Calculated properties

At the r2SCAN+rVV10 level, a neutral missing O atom (3-fold site) in AgCuFe2O4 (P-6m2) (32-atom host supercell) shows a net spin moment of the cell of 38 μB and a largest spin moment on one atom of 4.049 μB.

At the r2SCAN+rVV10 level, an As substitutional on Se in Ba2RuO2Se2 (C2/m) (12.5% As-doped) shows a net spin moment of the cell of 7 μB and a largest spin moment on one atom of 1.239 μB.

According to PBEsol, a Zn substitutional on Ag (site 1 of 2) in Ag2TlAlS4 (I-4) (1 out of 8) (remark: doubtful) has a net spin moment of the cell of 0.378 μB and a largest spin moment on one atom of 0.036 μB.

According to MGGAC, I substituting for Te (site 1 of 2) in MgCu2SiSTe3 (Cm) (1 in 12) has a net spin moment of the cell of 1.002 μB and a largest spin moment on one atom of 0.259 μB.

According to LDA, V substituting for Hf in HfZr2S4Se2 (P3m1) (1 in 4) has a net spin moment of the cell of 1.049 μB and a largest spin moment on one atom of 1.098 μB.

At the LDA level, Y substituting for Mg in wolframite-type MgWO4 (P2/c) (1 in 4) shows a net spin moment of the cell of 0.999 μB and a largest spin moment on one atom of 0.485 μB.

At the HLE17 level, Mg8O2AsS5 (Cm) (far pair) shows a net spin moment of the cell of 1.995 μB and a largest spin moment on one atom of 0.400 μB.

According to r2SCAN, a neutral missing In atom (site 1 of 3) in In3GaAl3P7 (Cm) (42-atom host supercell) (remark: doubtful) has a net spin moment of the cell of 1.046 μB.

According to r2SCAN+D3(BJ)-ATM, an O substitutional on N (next to 1 Al and 3 Ga) in Ga3AlN4 (Pmm2) (1 out of 16) (remark: doubtful) has a net spin moment of the cell of 0.312 μB and a largest spin moment on one atom of 0.015 μB.

At the TPSS level, a neutral H vacancy in BaHBr2 (P2/m) (32-atom cell) shows a net spin moment of the cell of 1 μB and a largest spin moment on one atom of 0.349 μB.

According to r2SCAN, a F substitutional on O in Ba2LaRuO6 (R-3) (1 out of 18) (remark: not the ground state) has a net spin moment of the cell of 8 μB and a largest spin moment on one atom of 1.728 μB.

At the PBEsol level, Tl substituting for Pb (site 1 of 2) in Pb3O4 (Pbam) (16.7% Tl) (remark: doubtful) shows a net spin moment of the cell of 0.132 μB and a largest spin moment on one atom of 0.012 μB.

According to GAM, a Mn substitutional on vanadium in orthorhombic V2O5 (Pmmn) (12.5% Mn-doped) has a net spin moment of the cell of 2 μB and a largest spin moment on one atom of 1.968 μB.

At the HISS level, a neutral missing In atom (site 2 of 7) in In7GaTe2Se6 (Pm) (32-atom host supercell) (remark: doubtful) shows a net spin moment of the cell of 0.250 μB and a largest spin moment on one atom of 0.030 μB.

According to r2SCAN, an In substitutional on Ge in Ga2Ge2O7 (C2/m) (1 out of 6) has a net spin moment of the cell of 1 μB and a largest spin moment on one atom of 0.190 μB.

At the RS-DDH level, a neutral missing Rb atom in RbK3Au2Sb2 (Pm) (32-atom host supercell) (remark: doubtful) shows a net spin moment of the cell of 1 μB.